DD-r2SCAN gives a niobium interstitial in diamond cubic Si (Fd-3m) (lowest-energy configuration for each charge state) (remark: the spin is unsure) an isotropic principal value of the elastic dipole (positive if it expands the crystal) (charge +1, Fermi level at the valence band top) of 6.2 eV.
DD-r2SCAN gives a substitutional mercury dopant in diamond (C) (lowest-energy configuration for each charge state) an isotropic principal value of the elastic dipole (positive if it expands the crystal) (charge +1, Fermi level at the valence band top) of 48.2 eV.
r²SCAN predicts that titanium replacing indium in cubic InP (F-43m) (lowest-energy configuration for each charge state) has an isotropic principal value of the elastic dipole (positive if it expands the crystal) (charge +1, Fermi level at the valence band top) of -2.6 eV.
r²SCAN predicts that hafnium replacing ruthenium in B2 RuAl (remark: not checked against measurements) has an isotropic principal value of the elastic dipole (positive if it expands the crystal) of 13.4 eV.
PBEsol gives tin replacing titanium in rock-salt TiC (remark: not checked against measurements) an isotropic principal value of the elastic dipole (positive if it expands the crystal) of 11.0 eV.
DD-r2SCAN predicts that zinc replacing magnesium in MgO (Fm-3m) (lowest-energy configuration for each charge state) (remark: not checked against measurements) has an isotropic principal value of the elastic dipole (positive if it expands the crystal) (charge 0) of 1.0 eV.
PBEsol gives a substitutional palladium dopant in Rh (Fm-3m) (remark: this method missed its lab check) an isotropic principal value of the elastic dipole (positive if it expands the crystal) of 1.9 eV.
RPBE gives a nitrogen interstitial in face-centered cubic Au (ground-state configuration along the migration path) (remark: the same calculation in PBEsol missed its lab check) an isotropic principal value of the elastic dipole (positive if it expands the crystal) of 11.1 eV.